First-principles data

GaInSSe [P6$_3$mc] | r2SCAN | average electron effective mass 0.19 m0
CdInAs$_2$ [P2/m] | optB88-vdW | mean atomic volume 25.6 Å³ per atom
Au$_2$Ca$_4$SbP [P2/m] | r2SCAN | lowest optical phonon frequency at Γ (imaginary shown as negative) 37.67 cm⁻¹
PdNb$_2$ [P4/nmm] | r2SCAN+D3(BJ)-ATM+SOC | formation energy -0.24 eV/atom
Ir$_2$Pt [P-3m1] | r2SCAN | C13 206.4 GPa | C33 577.2 GPa | C44 149.0 GPa | polycrystalline Poisson's ratio ν (Hill average) 0.293 | longitudinal wave velocity of the polycrystalline aggregate 5.023 km/s | transverse acoustic velocity v$_T$ in polycrystalline form 2.719 km/s
AlPd$_2$Mg$_2$ [Immm], uniaxially strained by +1.5% along [001], zero transverse strain | HSE06 | D(E) averaged from about 0.2 eV below to about 0.2 eV above E$_F$ 0.332 states/eV per atom | strain energy per atom 0.932 meV/atom | uniaxial normal stress (compression negative) 1.427 GPa
hafnium molybdate [P-3m1], (0001) in-plane biaxial strain of -3.6%, no out-of-plane cell relaxation | HSE06+D3 | lowest optical phonon frequency at Γ (imaginary shown as negative) -59.97 cm⁻¹
AuPdTi$_2$ [Fm-3m] | PET-OMat-S (machine-learned potential) | formation energy -0.40 eV/atom
ZrBi$_2$SrO$_6$ [R3], at 4 gigapascals | PBEsol (remark: without LO-TO splitting) | top zone-centre optical mode 623 cm⁻¹
InCdPd$_{10}$ [C2/m] | HSEsol | energy of mixing ΔE$_{mix}$ (reference states: Pd$_5$In and Pd$_5$Cd, both in space group Cmmm) -2.838 meV/atom
BiCa$_4$Se$_2$I [I4/mmm] | r2SCAN+D4+SOC | calculated min. direct gap 1.029 eV
Na4AgI5 [Immm] | PBEsol | formation energy -1.19 eV/atom
BaCu2BP [I4mm] | OFR2 | formation energy -0.20 eV/atom
HfTiCN [Pmn21] | r2SCAN+D3(BJ) | mean atomic volume 11.4 Å³ per atom
CdTi$_2$ [C2/m] | PBEsol (remark: doubtful: the average over energy may be far from the value at the Fermi level itself, and can even change the other way) | D(E) averaged from about 0.4 eV below to about 0.4 eV above E$_F$ 0.778 states/eV per atom
K2NaGaI4 [P2/m] | HSE06 | mean atomic volume 40.5 Å³ per atom